Computed values

PBEsol on HSE06 geometries gives a Si dangling bond (backed by three Si, a model of the Pb1 centre) with added S (charge -1; at the interface; nearest its centre are S at 1.0 Å, Si at 1.0 Å and Si at 2.5 Å) in a stack of SiO2 on Si(001) (remark: atoms' shifts narrowly missed their lab check; one small model of the interface) a defect-induced initial-state Si 2p core-level shift for one atom 4.0 Å from the defect center of -0.40 eV, a defect-induced chemical shift of the oxygen 1s binding energy (initial state, one atom, lower-valued of 2 environments at 4.1 Å from the defect centre) of -0.43 eV, a defect-induced initial-state O 1s binding-energy shift for one atom 4.1 Å from the defect center (higher-valued of 2 site types at that distance) of -0.37 eV, a defect-induced initial-state O 1s core-level shift for one atom 4.2 Å from the defect center of -0.39 eV and a defect-induced initial-state Si 2p core-level shift for one atom 4.6 Å from the defect center of -0.29 eV.